Calculated properties

DFT-LDA predicts that C2H18CdN2O12S2 in P-1 (at 0.5 GPa) has an electron band mass of 1.07 m_e.

r2SCAN meta-GGA predicts that Ba4Ga in I4/m has a volume per atom of 51.2 A^3/atom.

r2SCAN meta-GGA predicts that magnesium copper oxide (Mg7CuO8) in R-3m (at 5 GPa) has a ΔV/V of -2.690 %.

HSE06 hybrid DFT gives AuTePSe in R3m (remark: doubtful: it includes the strain energy of another functional's geometry) a formation enthalpy of 0.18 eV atom⁻¹.

SevenNet-0 (machine-learned potential) gives LaYNi4Ga2 intermetallic in P-6m2 a K0 of 73 GPa.

PET-MAD-S 1.6 (machine-learned potential) gives In3Ga4P6As in Cm (-1.5% biaxial strain in the (100) plane) a volume per atom of 22.4 A^3/atom.

AM05 gives Ru2IrO6 in P-3m1 a DOS within ~0.2 eV of EF of 0.360 states/eV per atom.

BEEF-vdW predicts that GaBPAs in R3m (+2.4% biaxial strain in the (0001) plane) has a theoretical Eg of 0.79 eV.

DFT (PBEsol) gives Fe3CoMn2 intermetallic in C2/m (remark: doubtful) a DOS within ~0.2 eV of EF of 1.266 states/eV per atom, a degree of spin polarisation around EF of 0.87 % and a largest local spin magnetic moment μ_spin of 1.531 μ_B.

DFT (PBEsol) gives SrAuBi intermetallic in P63/mmc an elastic stiffness constant C44 of 20.43 GPa, a polycrystalline Poisson's ratio ν (Hill average) of 0.276, a longitudinal acoustic velocity (polycrystalline average) of 2.939 km s⁻¹, a transverse elastic wave velocity in the polycrystal of 1.634 km s⁻¹ and a Debye temperature from elastic constants of 176.4 K.

r2SCAN+rVV10 predicts that MnGeCl4 in C2/m has a volume per atom of 23.9 A^3/atom.

DFT (PBEsol) gives AlCrRh4Ga2 intermetallic in P4/mmm (at 9 GPa) a ΔV/V of -3.738 %.

r2SCAN meta-GGA predicts that PbSnSeTe in P2/m has a volume per atom of 31.2 A^3/atom.

HSE06 hybrid DFT gives KMnF2Cl2 in P4/mmm a magnetic moment per atom of 0.67 Bohr magnetons per atom.

r2SCAN+D3(BJ) gives YHCl2 in P63/mmc a theoretical direct band gap of 4.709 eV.

MS-B86bl predicts that AuCuIn2Bi4 intermetallic in P3m1 has a DOS within ~0.2 eV of EF of 0.481 states/eV per atom.

rev-vdW-DF2 predicts that Ca2Au2STeF2 in P4mm has a lowest ω_opt(Γ) (< 0 if imaginary) of -84.87 cm-1.

PET-OMAD-S (machine-learned potential) gives ScHfIn4 intermetallic in F-43m a volume per atom of 22.0 A^3/atom.

DFT-LDA gives Cd4Hg2S5Se in P3m1 (remark: doubtful: it includes the strain energy of another functional's geometry) a formation enthalpy of -0.49 eV atom⁻¹.

optB88-vdW predicts that lead cadmium tin selenide (PbCdSn2Se4) in Cmmm (remark: doubtful: it includes the strain energy of another functional's geometry) has a ΔE relative to the P2/m configuration of -11.10 meV atom⁻¹.

DFT (PBEsol) gives Ca2AgAuAs2 in P-6m2 a volume per atom of 21.8 A^3/atom.

DFT (PBEsol) gives cesium copper arsenide (Cs5CuAs2) in R-3m an electron band mass of 0.42 m_e.

SevenNet-l3i5 (machine-learned potential) gives Ce2Co2TiGeH2 in P4mm a formation enthalpy of -0.41 eV atom⁻¹.

SevenNet-0 (machine-learned potential) gives barium strontium hafnium sulfide (BaSrHfS4) in Cmmm a formation enthalpy of -1.89 eV atom⁻¹.

HSE06 hybrid DFT predicts that Nb3Zr3VBi2 intermetallic in P-62m has a formation enthalpy of -0.21 eV atom⁻¹.

HSE06 hybrid DFT gives MgHfF6 in P-31c an onset energy of strong light absorption (abs. coeff. 10/μm) of 10.21 eV, a R(589 nm) of 2.997 %, a refractive index at a wavelength of 589 nm of 1.419, an extinction coefficient k at 589 nm of 0.000, a refractive index at a wavelength of 193 nm of 1.494 and an extinction coefficient k at 193 nm of 0.000.

DFT (PBEsol) gives nickel gallium selenide (NiGaSe2) in P-4m2 a Debye temperature from elastic constants of 248.7 K.

HSE06 hybrid DFT predicts that NaMg2AlSeS3 in Cm has a volume per atom of 23.5 A^3/atom.

rSCAN gives Ru3PtNi2 intermetallic in Pmma a DOS within ~0.4 eV of EF of 1.369 states/eV per atom.

r2SCAN+rVV10 predicts that manganese telluride (MnTe2) in P63mc has a DOS within ~0.2 eV of EF of 0.429 states/eV per atom, a degree of spin polarisation around EF of 65.02 % and a largest local spin magnetic moment μ_spin of 3.653 μ_B. When MnTe2 (cubic, Pa-3) is measured, the ordered moment is 5 μB (for Mn, 4.2 K).

SG4 predicts that Ti3Ru2Cu intermetallic in P4/mmm (+0.8% uniaxial strain along [001]) has a volume per atom of 14.2 A^3/atom.

SevenNet-l3i5 (machine-learned potential) gives Rb3SbF6 in R3 (-1% biaxial strain in the (0001) plane) a volume per atom of 21.9 A^3/atom.